Within r2SCAN+rVV10, C3H5N4NaO6 (No. 14) is found to have an effective electron mass at 2° to the c direction of 11 m_e and an electron effective mass m* along a direction tilted 2° from the reciprocal axis a* of 23 m_e. Within DFT-r2SCAN, Y(OH)3 (No. 148) is found to have an in-plane electron effective mass m*ab of 0.54 m_e and an effective mass of electrons along the crystallographic c axis of 0.53 m_e. CeOCl (No. 129) was studied in r2SCAN+U, where its in-plane electron effective mass m*ab equals 1.4 m_e and its effective mass of electrons along the crystallographic c axis equals 2.9 m_e. Within r2SCAN+rVV10, Ag3InGa8Se14 (No. 8) is found to have an effective mass of electrons at an angle of 13° to the normal of the ab plane of 0.47 m_e, an electron m* (∥ b) of 0.56 m_e and an effective mass of electrons at an angle of 13° to the crystallographic a axis of 0.80 m_e. Within r2SCAN+rVV10, CsRb2Sb2Br9 (P-3m1) is found to have an in-plane electron effective mass m*ab of 0.44 m_e and an effective mass of electrons along the crystallographic c axis of 0.39 m_e. C12H6F2N2O4Zn (No. 43) was studied in r2SCAN+rVV10, where its effective mass of electrons along the crystallographic c axis equals 5.5 m_e, its electron effective mass along the a axis equals 17 m_e and its electron m* (∥ b) equals 18 m_e. NaNbO2F2 (No. 14) was studied in DFT-r2SCAN, where its electron m* (∥ b) equals 0.93 m_e. LiH2I (No. 63) was studied in r2SCAN+rVV10, where its electron effective mass along the a axis equals 0.33 m_e, its effective mass of electrons along the crystallographic c axis equals 0.72 m_e and its electron m* (∥ b) equals 1.5 m_e.